Formula  Space group  System  Theory  Remark  Result
Ti3Cu2O  P4132  neutral oxygen self-interstitial (O_{i}), simulation box of 24 atoms  r2SCAN meta-GGA  -  average DOS within approximately ±0.4 eV of the Fermi level 0.803 states/eV per atom
HfNi2Si2  I4/mmm  manganese substitutional on silicon (Mn_{Si}), on 1 of 10 sublattice sites  DFT (PBEsol)  -  average DOS within approximately ±0.4 eV of the Fermi level 0.618 states/eV per atom; spin polarization ratio near the Fermi energy 1.72 %; net μ_spin per cell 1.849 μ_B; maximum site-projected spin moment 1.991 μ_B
Y2Pd6P3  P31m  S substituting for P, 1 in 9  HSE06 hybrid DFT  -  average DOS within approximately ±0.4 eV of the Fermi level 0.354 states/eV per atom
Y5PtS4  I4/mmm  -  HSE12s  -  average DOS within approximately ±0.4 eV of the Fermi level 0.439 states/eV per atom
Cu2Sn3Pb  Pn-3m  -  PBEsol+D3  doubtful  average DOS within approximately ±0.4 eV of the Fermi level 0.536 states/eV per atom
EuMg2Sb2  P-3m1  -  DFT (PBEsol)  -  average DOS within approximately ±0.4 eV of the Fermi level 1.412 states/eV per atom; spin polarization ratio near the Fermi energy 96.95 %; maximum site-projected spin moment 6.881 μ_B
HfZrCTe  P-3m1  neutral carbon vacancy (V_{C}) (next to 6 Zr), simulation box of 32 atoms  OFR2  -  average DOS within approximately ±0.4 eV of the Fermi level 0.372 states/eV per atom
Hf2Ta3Si4  P21/c  -  DFT (PBEsol)  -  average DOS within approximately ±0.4 eV of the Fermi level 0.350 states/eV per atom
PdCu2  I4/mmm  neutral hydrogen at an interstitial site (H_{i}), simulation box of 27 atoms  r2SCAN+SOC  -  average DOS within approximately ±0.4 eV of the Fermi level 0.265 states/eV per atom
BaIrP  P213  -  HISS  -  average DOS within approximately ±0.4 eV of the Fermi level 0.234 states/eV per atom
purple plague (gold dialuminide)  Fm-3m  gallium substitutional on aluminum (Ga_{Al}), on 1 of 16 sublattice sites  DFT-LDA  -  average DOS within approximately ±0.4 eV of the Fermi level 0.291 states/eV per atom
Sc6In2O  Fm-3m  neutral indium self-interstitial (In_{i}), simulation box of 36 atoms  DFT (PBEsol)  -  average DOS within approximately ±0.4 eV of the Fermi level 0.998 states/eV per atom
ScTiCu4In2  P4/mmm  -  r2SCAN meta-GGA  -  average DOS within approximately ±0.4 eV of the Fermi level 0.582 states/eV per atom
Cr2Ti3CN4  R3m  -  DFT (PBEsol)  -  average DOS within approximately ±0.4 eV of the Fermi level 0.528 states/eV per atom; spin polarization ratio near the Fermi energy 26.04 %; maximum site-projected spin moment 2.036 μ_B
V6WGe  Amm2  -  HISS  -  average DOS within approximately ±0.4 eV of the Fermi level 0.753 states/eV per atom
Sn3Ge7Si2  P3m1  neutral germanium-on-tin antisite defect (Ge_{Sn}) (next to 1 Si and 3 Sn), simulation box of 36 atoms  SCAN+rVV10  doubtful  average DOS within approximately ±0.4 eV of the Fermi level 0.128 states/eV per atom